Q: What does r2SCAN meta-GGA give for a (110)-oriented CaIn surface (space group Pm-3m)?
A: The specific surface energy is 0.69 J/m2.

Task: estimate the r²SCAN+U result for the (11-20) surface of Mg2MnF6 (space group P-31m).
Answer: specific surface energy 0.77 J/m2

Q: What does r²SCAN+rVV10 give for the (111) surface of AgCuI2 (space group I-42d)?
A: The specific surface energy is 0.22 J/m2.

Q: What does r²SCAN+U give for a (121)-oriented perovskite CoO3Tm surface (ISPIN = 1)?
A: The specific surface energy is 1.90 J/m2.